argutite (germanium oxide), chromium dopant on a germanium site, charge +1, spin 1/2, about D2h symmetry, nucleus: O with 1 Cr at 1.88 Å and 2 Ge at 1.91 Å, 1.88 Å from the atom with the most spin, mean of 2 alike by HSE06 hybrid DFT → isotropic ¹⁷O hyperfine coupling a 3.03 MHz, axial ¹⁷O hyperfine coupling b (A∥ = a + 2b) -2.23 MHz, quadrupole coupling eQVzz/h of ¹⁷O 5.94 MHz, field-gradient asymmetry η 0.23, net spin on the atom (in its Voronoi cell) -0.029 electrons, net s spin on the atom (in its PAW sphere) -0.001 electrons
β-Si3N4(0001) with 6.0 NH2/nm² and 6.0 NH/nm², band of the N-H stretch of hydrogen-bonded NH bonded to two Si (the higher in wavenumber of 2 such; one mode per cell) at the reacting site before the step N-H* + N-Hf(NH2)3* → (N)2Hf(NH2)2* + NH3 (earlier: HfCl4 binds at N-H and loses Cl as HCl, then NH3 replaces the grafted group's Cl with NH2, releasing HCl (three times)), 1.5 nm² cell by GGA-PBEsol (remark: such values missed their lab check in r2SCAN+rVV10) → harmonic wavenumber 2979 cm-1
a single Pd adatom at an A step (with a square microfacet) of Au(111) by RPBE (remark: the same calculation in r2SCAN+rVV10 missed its lab check on metal adatoms) → adsorption energy at the step's foot, from the free atom (negative if bound) -2.796 eV
pristine Mo(110) slab, band of the rock of CH3 bonded to three Mo (mixed with the torsion of CH3 bonded to three Mo; the lower in wavenumber of 2 such; one mode per cell) at the reacting site after the step AlMe2(OiPr) → AlMe(OiPr)* + Me*, 1.1 nm² cell by r²SCAN+rVV10 (remark: such values missed their lab check in r2SCAN+rVV10; the product may have lower forms) → harmonic wavenumber 463 cm-1, harmonic wavenumber with D in place of H 332 cm-1
4H-carborundum, complex of a magnesium dopant on a silicon site and a vanadium dopant on a silicon site, 4H polytype, charge -2, spin 1/2, on the quasi-cubic site of Si and the quasi-cubic site of Si, about C1 symmetry, nucleus: V with 4 C at 1.85 to 2.01 Å, part of the defect and with the most spin by HSE06 hybrid DFT (remark: not checked against measurements) → quadrupole coupling eQVzz/h of ⁵¹V -4.54 MHz, field-gradient asymmetry η 0.47
glassy In2O3, O atom (bonded to 4 In; 3.45 Å from the defect) at interstitial H (charge -1; as a hydroxyl; nearest metals In at 2.6 Å, In at 2.7 Å, In at 2.7 Å, In at 2.7 Å and In at 2.9 Å) by HSE06 on r²SCAN geometries (remark: such values missed their lab check; a learned potential made the glass; it may ionize in a larger cell; metals trap two of the electrons, and in HSE06 such forms are almost never as stable as charge +1) → quadrupole coupling C_Q of ¹⁷O -1.20 MHz
monoclinic hafnium dioxide (space group P21/c), technetium dopant on a hafnium site, charge -1, spin 1, about C1 symmetry, nucleus: Hf with 7 O at 2.04 to 2.24 Å, 3.15 Å from the atom with the most spin by HSE06 hybrid DFT → net spin on the atom (in its Voronoi cell) 0.001 electrons
CF2/α-cristobalite SiO2(101) with 4.9 NH2 nm⁻², coverage 0.61 per nm², intact by r²SCAN+rVV10 (remark: the surface is metastable, as it has a lower form; at best metastable, as a reacted form is lower in r2SCAN+rVV10) → net Bader charge on the adsorbate -0.30 e, vacuum level shift on adsorption 0.68 eV
corundum (aluminium oxide), carbon interstitial defect, charge -2, no free-carrier scattering, 1e20 defects/cm³ by PBEsol (partly with r²SCAN force constants) + T-matrix and Boltzmann transport (remark: the same calculation in r2SCAN missed its lab check on dopants that give free carriers; the defect's scattering is probably a little low) → mean phonon-defect scattering rate (2 THz) 3.3 ns⁻¹, mean phonon-defect scattering rate (3 THz) 39 ns⁻¹, mean phonon-defect scattering rate (4 THz) 140 ns⁻¹, mean phonon-defect scattering rate (6 THz) 200 ns⁻¹, mean phonon-defect scattering rate (8 THz) 190 ns⁻¹, mean phonon-defect scattering rate (12 THz) 220 ns⁻¹
reaction RuCl(CO)3* + AlH3Cl* → RuHCl(CO)3* + AlH2Cl* on the Al/Ru-terminated RuAl(110) surface by rev-vdW-DF2 (remark: further bonds break past the saddle) → Al-H distance in the transition state (breaking bond) 1.89 Å, Ru-H distance in the transition state (forming bond) 2.22 Å, magnitude of the transition state's imaginary frequency (rigid slab) 638 cm-1, net Bader charge on the adsorbate in the transition state -1.98 e, zero-point correction to the forward barrier 0.01 eV
C at the Σ3 (110) twist grain boundary in bcc W, one solute atom per 0.85 nm² by r2SCAN meta-GGA (remark: this method missed its lab check) → segregation energy from an interstitial site in bulk W (negative if bound) (most stable site) -1.61 eV
Si-Si bond cleavage in SiH(SiH3)2-SiH3 (a cluster model of silicon) by HF2⁻ in aqueous solution, 6 further explicit waters, etchant at 1 mol/L, an alternative to the lowest path found, associative path by ωB97M-V/SMD//B3LYP-D4 (remark: this method missed its lab check) → Gibbs energy barrier at 25 °C (largest rise from the reactants or any minimum reached first) 135.1 kJ/mol
diamond-cubic Ge (space group Fd-3m), S on Ge's site next to interstitial O, at the measured lattice, charge +1, Cs symmetry, local vibrational mode: the highest of 3, an asymmetric Ge-O-Ge stretch by r2SCAN meta-GGA (remark: the cell may be too small) → isotope shift of the harmonic wavenumber (¹⁸O in place of ¹⁶O at the defect's O) -43.4 cm-1
cubic calcium difluoride, bromine dopant on a fluorine site by r2SCAN meta-GGA → distance from the Br atom to its nearest neighbour, F (charge +2) 1.97 Å, displacement of the Br atom from the lattice site (charge +2) 0.19 Å, distance from the Br atom to its nearest neighbour, F (charge +1) 2.49 Å, displacement of the Br atom from the lattice site (charge +1) 0.00 Å, distance from the Br atom to its nearest neighbour, Ca (charge 0) 2.61 Å, displacement of the Br atom from the lattice site (charge 0) 0.01 Å
wurtzite gallium(III) nitride, complex of a beryllium dopant on a gallium site and a gallium vacancy, in its lowest form at each charge by HSE06 hybrid DFT (remark: not checked against measurements) → change in formation energy at a hydrostatic volume change of -1.5% (charge -2, Fermi level at the valence band top) -68 meV, change in formation energy at a hydrostatic volume change of +1.5% (charge -2, Fermi level at the valence band top) 43 meV, change in formation energy at -2% biaxial strain in the (001) plane (charge -2, Fermi level at the valence band top) -343 meV, change in formation energy at +2% biaxial strain in the (001) plane (charge -2, Fermi level at the valence band top) -142 meV, change in formation energy at -1% strain under uniaxial stress along [100] in the most favourable orientation (charge -2, Fermi level at the valence band top) -134 meV, change in formation energy at +1% strain under uniaxial stress along [100] in the most favourable orientation (charge -2, Fermi level at the valence band top) -60 meV
AlH3(N(CH3)3) adsorbed on Al/Rh-terminated RhAl(110) precovered with 3.0 CH2CHCH2 per nm², 1.01 nm² cell by RPBE//rev-vdW-DF2 (remark: the same calculation in rev-vdW-DF2 missed its lab check on clean surfaces; it may split as it lands) → change in adsorption energy from the clean surface (positive if weaker) 1.23 eV